Calculated properties

According to WC, the V8AlGe2(110) surface (C2/m) (7.9 Å film) has a density of states within about 0.2 eV of the Fermi energy of 1.122 states/eV per atom.

At the r2SCAN+rVV10 level, the V2FePt6(10-10) surface (P-62m) (19.1 Å film) (remark: not the ground state) shows a density of states within about 0.2 eV of the Fermi energy of 0.744 states/eV per atom, a spin polarization around the Fermi energy of 6.04 % and a highest spin magnetic moment among all atomic sites of 3.417 μ_B.

At the r2SCAN+SOC level, the AuGa(11-20) surface (P63/mmc) (7.7 Å film) shows a density of states within about 0.2 eV of the Fermi energy of 0.334 states/eV per atom.

At the BEEF-vdW level, CaHgSn (P63mc) shows a density of states within about 0.2 eV of the Fermi energy of 0.158 states/eV per atom.

At the r²SCAN level, LaRhSi2 (Cmcm) shows a density of states within about 0.2 eV of the Fermi energy of 0.478 states/eV per atom.

At the r²SCAN level, the Sr2Mg6Sn3(10-10) surface (P-62m) (22.4 Å film) shows a density of states within about 0.2 eV of the Fermi energy of 0.266 states/eV per atom.

At the HSE06 level, a film, in (110) orientation, of Pd3In2Sb (about 12 Å thick (on the ordered crystal's own axes), with Cd for the outermost In) shows a density of states within about 0.2 eV of the Fermi energy of 0.226 states/eV per atom.

At the GGA-PBEsol level, the CoPdSn2(10-10) surface (P-3m1) (3.4 Å film) shows a density of states within about 0.2 eV of the Fermi energy of 1.191 states/eV per atom, a spin polarization around the Fermi energy of -41.42 % and a highest spin magnetic moment among all atomic sites of 0.985 μ_B.